Computed values

- ordered AlAs$_{0.5}$Sb$_{0.5}$ in R3m: r²SCAN electron band mass 0.12 m0
- Sn$_2$Ge$_2$SeS$_2$Te in P1: GGA-PBEsol electron band mass 0.41 m0
- Hf$_2$SrBaO$_6$ in Imm2: GGA-PBEsol electron band mass 0.58 m0
- titanium orthosilicate in P2, -3% (100) biaxial strain: GGA-PBEsol (remark: doubtful) electron band mass 7.73 m0